Calculated properties

* monoclinic AlGa5P6 [Pm], (001) in-plane biaxial strain of -3%: LDA calculated lowest direct band-gap energy E_dir 1.106 eV
* trigonal AlBaGeH [P3m1], -0.75% [0001] uniaxial strain: GW (G₀W₀@PBE) calculated lowest direct band-gap energy E_dir 1.448 eV
* Ti2Sn3O10 [Cmmm], +1.5% shear strain between [001] and [010]: LDA calculated lowest direct band-gap energy E_dir 1.376 eV
* monoclinic ordered GeS0.25Se0.75 [Pm], +1% [100] uniaxial strain: PBEsol0 calculated lowest direct band-gap energy E_dir 2.219 eV